Calculated properties

We ran r2SCAN on CoVB₈ (space group P2₁/c) and found that its cell volume per atom is 7 Å3/atom.
When TiGa₂O₂ (space group C222₁) is calculated with r2SCAN (remark: the magnetic order is undecided), the largest atomic magnetic moment is 0.50 μ_B, the volume magnetization μ0M is 0.02 T, the magnitude of the spin polarization at the Fermi level is 18 % and the E(lowest non-FM order) − E(FM) is 0.0 meV per magnetic atom.
We ran r2SCAN on Be₄ScC₂N (space group R3m) and found that its bulk modulus is 202 GPa.
We ran PBEsol on Mg6Ti8N7 (space group P-3m1) and found that its bulk modulus is 109 GPa.
We ran r2SCAN on ZnGeF₄ (space group P2₁/c) and found that its formation energy per atom is -2.3 eV/atom.
When ZnCu₂O₄ (space group P2/c) is calculated with r2SCAN, the calculated E_gap is 0.2 eV.
We ran HSE06 on Mn₄SiTe₂ (space group I4/mmm) and found that its calculated Eg^dir is 1.12 eV and its calculated band gap in the presence of spin-orbit coupling is 0.95 eV.
When TiV5Ga2 (space group P-4m2) is calculated with r2SCAN, the cell volume per atom is 14 Å3/atom.
We ran r2SCAN+rVV10 on VNa₃H₆ (space group P2₁/c) and found that its ρ_calc is 1.81 g cm⁻³, its energy above the convex hull of competing phases is 67 meV per atom and its cohesive energy (E_coh) is 2.44 eV/atom.
When LaTeSO₆ (space group C2/m) is calculated with r2SCAN+rVV10, the net magnetization is 0.0 μ_B/atom.
Experimentally, WS2 (P63/mmc) has a bulk modulus of 61 GPa. When tungstenite (WS₂) (space group P6₃/mmc) is calculated with r2SCAN+rVV10, the bulk modulus is 61 GPa.
When VMnH4 (space group P4/mmm) is calculated with r2SCAN, the largest atomic magnetic moment is 3.23 μ_B, the volume magnetization μ0M is 0.00 T, the magnitude of the spin polarization at the Fermi level is 0.00 % and the E(lowest non-FM order) − E(FM) is -70 meV per magnetic atom.
We ran HSE06, with r2SCAN's spin-orbit correction on As₄Te₄ICl₃ (space group R3m) (light: 520, lifetime: 1, gap: HSE06, bands: semilocal) and found that its calculated absorber band gap in the cell is 1.40 eV.
When Ge₃SiTe₅ (space group P31m) is calculated with r2SCAN+rVV10, the formation energy per atom is -0.1 eV/atom.
When VNb₂S₄ (space group Pmma) is calculated with r2SCAN+rVV10, the largest atomic magnetic moment is 2.09 μ_B, the volume magnetization μ0M is 0.00 T and the E(lowest non-FM order) − E(FM) is -181 meV per magnetic atom.
We ran r2SCAN on Pd₅CoGe₃ (space group P6̄2m) and found that its net magnetization is 0.1 μ_B/atom.
We ran r2SCAN+rVV10 on Sn₃GeTe₄ (space group Pm) and found that its formation energy per atom is -0.2 eV/atom.
We ran r2SCAN on Cu₄CaO₃ (space group Pmma) and found that its ρ_calc is 6.06 g cm⁻³, its energy above the convex hull of competing phases is 91 meV per atom, its cohesive energy (E_coh) is 4.39 eV/atom and its total DOS at the Fermi energy is 0.17 per eV per atom.
When V₂NbSe₆ (space group P3̄1m) is calculated with r2SCAN+rVV10, the cell volume per atom is 21 Å3/atom.
We ran r2SCAN+rVV10 on CO2 (space group Pa-3) and found that its net magnetization is 0.0 μ_B/atom.
When BeCN₂ (space group R3̄m) is calculated with HSE06, the calculated Eg^dir is 5.08 eV.
When FeCuBaF₆ (space group P2₁2₁2₁) is calculated with r2SCAN+U, the calculated Eg^dir is 0.58 eV.
We ran HSE06 on La2Re3O9 (space group P63/m) and found that its cell volume per atom is 13 Å3/atom.
We ran AMSET (on r2SCAN's bands) on LiBaSr2Sc2GaAs2O5 (space group I-4m2) (light: sun, lifetime: 1, gap: G0W0, bands: semilocal) and found that its electron mobility μn in the solar cell is 35.4 cm²/Vs and its hole mobility (μh) of the cell's absorber is 14.4 cm²/Vs.